Simulation summary

[GGA-PBEsol] Ni3Sn2Sb(110) surface [Cmcm, #63], thickness t = 17.7 Å: electronic density of states near the Fermi level (within about 0.2 eV) = 0.565 states/eV per atom
[HSE] A15 Mo3Pt, arsenic substituting for platinum (As_Pt), 12.5% As doping: electronic density of states near the Fermi level (within about 0.4 eV) = 0.703 states/eV per atom
[GGA-PBEsol] ordered PbS0.6Se0.4(110) surface [C2/m, #12], thickness t = 8.0 Å: ionisation energy = 4.7 eV
[r²SCAN] Sr2AlBiO6(100) surface [I4/m, #87], thickness t = 5.6 Å: surface energy per unit area = 1.1 J m-2
[TASK] BaNiGa2(001) surface [Cmcm, #63], thickness t = 14.1 Å: calculated Eg = 0.0 eV
[GGA-PBEsol] VZn2CdGa3 [C2/m, #12]: formation energy = -0.1 eV atom⁻¹
[PET-OMat-S (machine-learned potential)] HfTa7C8 [P2/m], neutral Hf-on-Ta antisite (site 1 of 5), 32-atom cell, from the pure elements: defect formation enthalpy ΔHf = -1.0 eV
[r2SCAN+D3(BJ)-ATM] CsSn2Br5 [Fmmm, #69], neutral bromine vacancy defect (Vac_Br) (4-fold site), 32-atom supercell (remark: doubtful: the moment doesn't fit the electron count, so bands are partly filled on this k-mesh): net spin magnetic moment per cell = 0.667 μB, maximum local spin moment = 0.096 μB
[MACE-MPA-0 (machine-learned potential)] Zn2AlNO2 [Cmc21], (100) surface, 14.2 Å film: surface energy per unit area = 0.8 J m-2
[DFT-LDA] Mg5Pt3 [I4/mcm], (101) surface, 7.0 Å film (remark: doubtful): electronic density of states near the Fermi level (within about 0.2 eV) = 0.356 states/eV per atom
[HSE] In4AlP4Sb(100) surface [I-4m2, #119], thickness t = 8.4 Å (remark: doubtful: it includes the strain energy of another functional's geometry): surface energy per unit area = 0.6 J m-2
[rev-vdW-DF2] Mg3Sn5O8 [Cmm2, #35], two-dimensional (2D) nanosheet, 2 ML: electron effective mass = 3.15 m₀